formula, method, transition-state Mo–C bond length for the bond being broken [Å], "absolute value of the transition-state imaginary frequency, frozen slab [cm^-1]", net Bader charge of the adsorbate at the transition state [e], ZPE correction to the forward barrier [eV]
reaction Mo(CH2CHCH2)Cp(CO)2* → Mo(CH2CHCH2)Cp(CO)* + CO* on Mo(321), rev-vdW-DF2, 3.07, 139, -2.99, -0.02